DFT results

r2SCAN + T-matrix and Boltzmann transport gives Ga(C) in diamond (C) (1×10²⁰ cm⁻³ of defects in the -1 charge state, neglecting phonon-carrier scattering) (remark: this method missed its lab check on dopants that give free carriers) a κ_lat(200 K) of 935 W m-1 K-1, a κ_lat(400 K) of 500 W m-1 K-1 and a κ_lat(600 K) of 432 W m-1 K-1. r2SCAN + T-matrix and Boltzmann transport predicts that Si(Al) in corundum (Al2O3) (charge state -1, free-carrier scattering neglected, defect concentration 1 × 10²⁰ cm⁻³, directionally averaged) (remark: this method missed its lab check on dopants that give free carriers; the defect's scattering is probably a little low) has a κ_lat(200 K) of 46.1 W m-1 K-1, a κ_lat(400 K) of 21.3 W m-1 K-1 and a κ_lat(600 K) of 14.7 W m-1 K-1. r2SCAN + T-matrix and Boltzmann transport gives Mo(C) in 4H-SiC in No. 186 (4H polytype, hexagonal C site, charge state +2, Mo relaxed off-center, resembling a vacancy-interstitial pair, free-carrier scattering neglected, defect concentration 1×10²⁰ cm⁻³, directionally averaged) (remark: this method missed its lab check on dopants that give free carriers; the defect's scattering is probably a little low) a κ_lat(200 K) of 185 W m-1 K-1, a κ_lat(400 K) of 94.0 W m-1 K-1 and a κ_lat(600 K) of 69.1 W m-1 K-1. r2SCAN + T-matrix and Boltzmann transport gives Ge(As) in GaAs (1×10²⁰ cm⁻³ of defects in the -1 charge state, neglecting phonon-carrier scattering) (remark: this method missed its lab check on dopants that give free carriers; the defect's scattering is probably a little low; the change in the bonds probably reaches beyond the atoms calculated) a κ_lat(200 K) of 62.6 W m-1 K-1, a κ_lat(400 K) of 28.9 W m-1 K-1 and a κ_lat(600 K) of 18.2 W m-1 K-1. HSE06 (partly with r2SCAN force constants) + T-matrix and Boltzmann transport predicts that Pt(In) in GaInZnO4 in No. 160 (ordered structure, charge state +1, phonon-carrier scattering neglected, defect concentration 1×10²⁰ cm⁻³, directionally averaged) (remark: the same calculation in r2SCAN missed its lab check on dopants that give free carriers; the defect's scattering is probably a little low; the real, disordered material conducts heat much less well) has a κ_lat(200 K) of 38.6 W m-1 K-1, a κ_lat(400 K) of 16.6 W m-1 K-1 and a κ_lat(600 K) of 10.6 W m-1 K-1. r2SCAN + T-matrix and Boltzmann transport gives H(N) in BN in No. 216 (charge state -2, off-site H (interstitial–vacancy-like), free-carrier scattering neglected, defect concentration 1×10²⁰ cm⁻³) (remark: this method missed its lab check on dopants that give free carriers; the defect's scattering is probably a little low) a κ_lat(200 K) of 633 W m-1 K-1, a κ_lat(400 K) of 289 W m-1 K-1 and a κ_lat(600 K) of 235 W m-1 K-1. HSE06 (partly with r2SCAN force constants) + T-matrix and Boltzmann transport gives Be(Ga) in monoclinic Ga2O3 (tetrahedral Ga position, defect charge -1, defect conc. 1E20/cm³, carrier–phonon scattering omitted, directional avg.) (remark: the same calculation in r2SCAN missed its lab check on dopants that give free carriers; the defect's scattering is probably a little low; the change in the bonds probably reaches beyond the atoms calculated) a κ_lat(200 K) of 24.2 W m-1 K-1, a κ_lat(400 K) of 11.0 W m-1 K-1 and a κ_lat(600 K) of 7.27 W m-1 K-1. r2SCAN + T-matrix and Boltzmann transport predicts that Au(Al) in AlN (charge state -2, free-carrier scattering neglected, defect concentration 1 × 10²⁰ cm⁻³, directionally averaged) (remark: this method missed its lab check on dopants that give free carriers; the defect's scattering is probably a little low; may not be converged in the phonon mesh; rough, as an atom is too loosely held to be harmonic) has a κ_lat(200 K) of 154 W m-1 K-1, a κ_lat(400 K) of 102 W m-1 K-1 and a κ_lat(600 K) of 75.5 W m-1 K-1.